Calculated properties

LDA predicts that HFeS2 in Pnnm, No. 58 has a formation energy from the elements of -0.6 eV per atom.
PET-OMat-S (machine-learned potential) gives RuCoNiSi6 in I4mm, No. 107 a formation energy from the elements of -0.4 eV per atom.
PBE+U gives Cs2AgFe3F12 in C2/m, No. 12 a formation energy from the elements of -2.7 eV per atom.
PET-OMat-S (machine-learned potential) gives Hg2Ge in I41/amd (remark: doubtful) a formation energy from the elements of 0.4 eV per atom.